Simulation summary

r2SCAN+U gives Ni2V3W(PO4)6 in P1 a magnetisation of 0.027 T. r2SCAN gives tetragonal Y2Pd2Sn in P4/mbm a field gradient Vzz (Sn) of 8.90 ×10²¹ V/m² and a field gradient's asymmetry (Sn) of 0.00.